HSE predicts that a neutral Ni vacancy defect (next to 4 Ni and 8 Pt) in NiPt intermetallic (C2/m) (cell size N_atoms = 32) (remark: doubtful: the run may have ended in a false, metastable or unconverged electronic or spin state) has an average DOS within approximately ±0.4 eV of the Fermi level of 0.391 states/eV per atom, an electron spin polarization in an energy window around EF of -26.51 %, a net μ_spin per cell of 19.63 μB and a largest atomic spin magnetic moment of 1.331 μB.